DFT results

r2SCAN predicts that V_O + S near the interface of a-SiO₂ on a-InGaZnO₄ (0.8 Å into the amorphous InGaZnO4 from interface 1) (remark: one site in one model; a lower structure may be missing; the passivant doesn't stay bonded at the defect; includes a wider rearrangement of the stack; an unsure charge correction; its depth differs with its charge; not checked against measurements) has a reaction energy of passivation against elemental orthorhombic S₈ (negative if exothermic), E_F at gap center of a-InGaZnO₄ of -1.89 eV and an E_pass for H₂S passivation with H₂ evolution, negative if exothermic, E_F = midgap of amorphous InGaZnO₄ of -1.61 eV.

rev-vdW-DF2 predicts that C at a subsurface interstitial site of Al-terminated NiAl(100) (1.5 C atoms/nm², most stable site up to 2.15 Å deep) (remark: a host atom moved far off its site; metastable, as a structure with a displaced host atom lies lower) has a Δr_max (host atoms) of 1.42 Å and a host-lattice strain energy of 1.17 eV.